DFT results

We ran r²SCAN+U on Cu2FeO4 in I41/amd and found that its Cu atomic magnetic moment μ(Cu) is -0.40 Bohr magnetons, its Fe atomic magnetic moment μ(Fe) is 3.75 Bohr magnetons and its O atomic magnetic moment μ(O) is 0.13 Bohr magnetons. We ran r2SCAN meta-GGA on Na2EuIO6 in P21/c and found that its width of the fully spin-polarized energy window below the VBM is 0.43 eV and its opposite-spin conduction band edge above the CBM is 2.65 eV.